Computed values

| Formula | Case | Functional | Remark | E_seg at the most favorable segregation site, relative to a substitutional site in bulk Cu (negative if bound) [eV] |
|---|---|---|---|---|
| rhenium solute at the Σ11[1-10](113) symmetrical tilt grain boundary in face-centered cubic copper | one solute atom per 0.85 nm² | r²SCAN | this method missed its lab check | -0.09 |